C54 RuAl<sub>2</sub> (100) (d<sub>slab</sub> = 3.5 Å) was studied in LDA, where its E<sub>vac</sub> − E<sub>F</sub> equals 3.88 eV.
Within PBEsol, HfZr<sub>2</sub>TiN<sub>4</sub> (110) (No. 99) (d<sub>slab</sub> = 11.2 Å) is found to have an E<sub>vac</sub> − E<sub>F</sub> of 2.46 eV.
Within LDA, Ru<sub>3</sub>GaAl<sub>2</sub> (010) (No. 65) (d<sub>slab</sub> = 12.6 Å) is found to have an E<sub>vac</sub> − E<sub>F</sub> of 5.04 eV.
Mg<sub>3</sub>Y<sub>3</sub>Cu<sub>2</sub>Ga (10-10) (No. 189) (d<sub>slab</sub> = 12.9 Å) was studied in HSE06, where its E<sub>vac</sub> − E<sub>F</sub> equals 3.13 eV.
Within PBEsol, CaRh<sub>2</sub>GeP (100) (No. 107) (d<sub>slab</sub> = 6.0 Å) is found to have an E<sub>vac</sub> − E<sub>F</sub> of 4.03 eV.
Within r2SCAN, AlB2-type YB<sub>2</sub> (10-11) (d<sub>slab</sub> = 6.8 Å) is found to have an E<sub>vac</sub> − E<sub>F</sub> of 3.36 eV.
Within HSE06, HfZr<sub>4</sub>C<sub>4</sub>N (001) (No. 139) (d<sub>slab</sub> = 11.6 Å) is found to have an E<sub>vac</sub> − E<sub>F</sub> of 3.57 eV.
Cl substituting for Se (next to 2 Hf and 1 Te) in a sheet of HfTeSe4 (1 in 24) was studied in r2SCAN (remark: doubtful), where its E<sub>vac</sub> − E<sub>F</sub> equals 4.54 eV.
Pd<sub>8</sub>AuSn<sub>2</sub> (001) (No. 71) (d<sub>slab</sub> = 12.0 Å) was studied in rev-vdW-DF2, where its E<sub>vac</sub> − E<sub>F</sub> equals 5.00 eV.
Within PBEsol, La<sub>3</sub>Cu<sub>2</sub>Zn (110) (No. 123) (d<sub>slab</sub> = 10.3 Å) is found to have an E<sub>vac</sub> − E<sub>F</sub> of 2.80 eV.
Within PBEsol, a neutral I monovacancy (V<sub>I</sub>) in a sheet of Ca<sub>2</sub>MnI<sub>6</sub> (periodic cell with 36 atoms) is found to have an E<sub>vac</sub> − E<sub>F</sub> of 3.67 eV.
Within r2SCAN, Mg<sub>4</sub>RhNi (110) (No. 123) (d<sub>slab</sub> = 8.8 Å) is found to have an E<sub>vac</sub> − E<sub>F</sub> of 4.03 eV.
Within r2SCAN, CuInSn (11-20) (No. 166) (d<sub>slab</sub> = 8.9 Å) is found to have an E<sub>vac</sub> − E<sub>F</sub> of 4.31 eV.
Bi at the Te position (Bi<sub>Te</sub>) (site 2 of 4) in a sheet of TaMoTe<sub>4</sub> (1/24 substitution) was studied in optPBE-vdW (remark: doubtful), where its E<sub>vac</sub> − E<sub>F</sub> equals 4.94 eV.
Within TASK, Ca<sub>2</sub>RuSi<sub>2</sub> (010) (No. 12) (d<sub>slab</sub> = 8.5 Å) is found to have an E<sub>vac</sub> − E<sub>F</sub> of 2.68 eV.
Within vdW-DF-C09, MoNi<sub>5</sub> (100) (No. 65) (d<sub>slab</sub> = 3.6 Å) is found to have an E<sub>vac</sub> − E<sub>F</sub> of 4.58 eV.
Fe<sub>4</sub>Rh<sub>5</sub>Cu (101) (No. 123) (d<sub>slab</sub> = 8.8 Å) was studied in HSE06, where its E<sub>vac</sub> − E<sub>F</sub> equals 3.85 eV.
The (100) surface of Ni2SeTe2 (P-1) (10.9 Å film) was studied in PBEsol, where its E<sub>vac</sub> − E<sub>F</sub> equals 4.91 eV.
VPd<sub>5</sub> (100) (No. 65) (d<sub>slab</sub> = 5.8 Å) was studied in optPBE-vdW, where its E<sub>vac</sub> − E<sub>F</sub> equals 4.94 eV.
Within r²SCAN+SOC, the (11-20) surface of Mg4PtSi2 (R-3m) (8.8 Å film) is found to have an E<sub>vac</sub> − E<sub>F</sub> of 3.92 eV.
The (110) surface of PdHg (P213) (11.0 Å film) was studied in BLYP, where its E<sub>vac</sub> − E<sub>F</sub> equals 3.80 eV.
Within LDA, a neutral Ge monovacancy (V<sub>Ge</sub>) in a sheet of GeTe (periodic cell with 36 atoms) (remark: doubtful) is found to have an E<sub>vac</sub> − E<sub>F</sub> of 5.09 eV.
Cd<sub>4</sub>FeOSe<sub>4</sub> (100) (No. 82) (d<sub>slab</sub> = 13.6 Å) was studied in r²SCAN+rVV10, where its E<sub>vac</sub> − E<sub>F</sub> equals 5.07 eV.
Ca<sub>2</sub>La<sub>3</sub>Ir<sub>2</sub> (110) (No. 12) (d<sub>slab</sub> = 11.2 Å) was studied in TASK, where its E<sub>vac</sub> − E<sub>F</sub> equals 2.26 eV.